| formula | space group | experimental value | method | result |
|---|---|---|---|---|
| ZnNa2Si2O6 | Fdd2 | - | HISS | calculated band gap by HISS 6.87 eV; calculated excess of the least direct gap over the band gap by HISS 0.06 eV |
| ZnHg2Te3 | Cc | - | HISS | calculated band gap by HISS 0.89 eV; calculated excess of the least direct gap over the band gap by HISS 0.00 eV |
| inverse spinel MgGa2O4 | Imma | - | HISS | calculated band gap by HISS 5.74 eV; calculated excess of the least direct gap over the band gap by HISS 0.00 eV |
| ordered Mg0.5Zn0.5S | Pna21 | - | HISS | calculated band gap by HISS 4.64 eV; calculated excess of the least direct gap over the band gap by HISS 0.00 eV |
| SnLaO | P4/nmm | - | HISS | calculated band gap by HISS 0.00 eV |
| BaGa2SiS6 | P1 | BaGa2SiS6 (trigonal, R3): band gap 3.75 eV | HISS | calculated band gap by HISS 4.26 eV; calculated excess of the least direct gap over the band gap by HISS 0.14 eV |
| Cs3Tl(SO4)2 | P-3m1 | - | HISS | calculated band gap by HISS 6.45 eV; calculated excess of the least direct gap over the band gap by HISS 0.38 eV |
| Cd2MgS3 | Imm2 | - | HISS | calculated band gap by HISS 3.30 eV; calculated excess of the least direct gap over the band gap by HISS 0.00 eV |
| cubic zinc telluride | - | band gap 2.3 eV (bulk) | HISS | calculated band gap by HISS 2.61 eV; calculated excess of the least direct gap over the band gap by HISS 0.00 eV |
| 10H-zinc sulphide | P63mc | ZnS (phase not stated): band gap 3.68 eV (300 K) | HISS | calculated band gap by HISS 3.93 eV; calculated excess of the least direct gap over the band gap by HISS 0.00 eV |